| compound | system | functional | remark | result |
|---|---|---|---|---|
| a free-standing (100) film of 6 cation layers cut from antipolar orthorhombic (Pbca) ZrO2 | indexed on a 10.1 × 5.3 × 5.1 Å cell, at +3% biaxial strain, bare | HSE06 on r2SCAN+rVV10 geometries | not checked against measurements | energy of the equally strained crystal that it was cut from relative to the bulk monoclinic (P21/c) phase without strain 140.9 meV per cation |
| polar o-phase (Pca21) HfO<sub>2</sub> (111) film with 5 layers of metal ions and vacuum on both sides | polar axis c, at -1.5% biaxial strain, bare | PBEsol on r2SCAN+rVV10 geometries | not checked against measurements | energy of the equally strained crystal that it was cut from relative to the bulk monoclinic (P21/c) phase without strain 80.0 meV per cation; vacuum level at the polarization's positive face minus that at its negative face -2.22 eV |
| polar o-phase (Pca21) Hf<sub>0.5</sub>Zr<sub>0.5</sub>O<sub>2</sub> (100) film with 6 layers of metal ions and vacuum on both sides | polar axis c, Hf and Zr in alternate planes, at +3% biaxial strain, bare | LDA on r2SCAN+rVV10 geometries | not checked against measurements | energy of the equally strained crystal that it was cut from relative to the bulk monoclinic (P21/c) phase without strain 169.9 meV per cation |